Computed values

Calculations on Al₃Ir₄Li [I4/mmm, #139] with r2SCAN yield a ΔE for the lowest-energy site swap of two unlike atoms of 0.17 eV. Calculations on Pt₆MnHf [Fm3̄m, #225] (elements: metals) with r2SCAN yield a ΔE for the lowest-energy site swap of two unlike atoms of -0.32 eV. With r2SCAN, we obtain for zinc-blende Ge₀.₅Si₀.₅ [F4̄3m, #216] a ΔE for the lowest-energy site swap of two unlike atoms of -0.03 eV. Calculations on gupeiite (Fe₃Si) with r2SCAN yield a ΔE for the lowest-energy site swap of two unlike atoms of 0.88 eV. With r2SCAN, we obtain for B2 NiMn [Pm3̄m, #221] (elements: metals) a ΔE for the lowest-energy site swap of two unlike atoms of 1.44 eV. With r2SCAN, we obtain for A15 Mo₃Si a ΔE for the lowest-energy site swap of two unlike atoms of 3.24 eV. With r2SCAN, we obtain for Al₄Fe₃Mn [P4/mmm, #123] (elements: metals) a ΔE for the lowest-energy site swap of two unlike atoms of 0.17 eV. Calculations on AuLi₃S₂ [Ibam, #72] with r2SCAN+rVV10 yield a ΔE for the lowest-energy site swap of two unlike atoms of 1.07 eV. Calculations on AlNi₄Fe₃ [I4/mmm, #139] with r2SCAN yield a ΔE for the lowest-energy site swap of two unlike atoms of -0.02 eV. Calculations on Al₂Ca₃Ge₂ [Immm, #71] with r2SCAN yield a ΔE for the lowest-energy site swap of two unlike atoms of 0.71 eV. Calculations on Er3Pd4Al4 [Immm] with r2SCAN yield a ΔE for the lowest-energy site swap of two unlike atoms of 1.13 eV. With r2SCAN+rVV10, we obtain for HgGa4Sb4Te [Cm] (elements: metals) a ΔE for the lowest-energy site swap of two unlike atoms of 0.23 eV. With r2SCAN, we obtain for SnHgCuAgTe₄ [I4̄, #82] a ΔE for the lowest-energy site swap of two unlike atoms of 0.10 eV. With r2SCAN, we obtain for ordered Sr₀.₅Ca₀.₅Zn [Pmc2₁, #26] a ΔE for the lowest-energy site swap of two unlike atoms of -0.01 eV. With r2SCAN+rVV10, we obtain for Sc2SnTe [Cmcm] (elements: metals) a ΔE for the lowest-energy site swap of two unlike atoms of 0.84 eV. Calculations on Ga₄Mg₇ [P6̄m2, #187] with r2SCAN yield a ΔE for the lowest-energy site swap of two unlike atoms of 0.73 eV. With r2SCAN, we obtain for Hg₂Ge₂AsP₃ [C2, #5] a ΔE for the lowest-energy site swap of two unlike atoms of 1.20 eV. Calculations on Ga₅Mn₂Hf [I4/mmm, #139] with r2SCAN yield a ΔE for the lowest-energy site swap of two unlike atoms of 0.93 eV. With r2SCAN, we obtain for RhDySi [Pnma, #62] a ΔE for the lowest-energy site swap of two unlike atoms of 1.99 eV. Calculations on defect chalcopyrite Ga₂MnS₄ with r2SCAN yield a ΔE for the lowest-energy site swap of two unlike atoms of 0.40 eV. With r2SCAN, we obtain for Sn₂Zn₂AsP₃ [C2, #5] a ΔE for the lowest-energy site swap of two unlike atoms of 0.74 eV. Calculations on NiYSi [Pnma, #62] with r2SCAN yield a ΔE for the lowest-energy site swap of two unlike atoms of 1.53 eV. Calculations on ThCr2Si2-type Pd₂SrSb₂ with r2SCAN+rVV10 (remark: another defect is cheaper) yield a ΔE for the lowest-energy site swap of two unlike atoms of 1.92 eV. With r2SCAN+rVV10, we obtain for RhPrBr [P3̄m1, #164] (remark: another defect is cheaper) a ΔE for the lowest-energy site swap of two unlike atoms of 6.19 eV.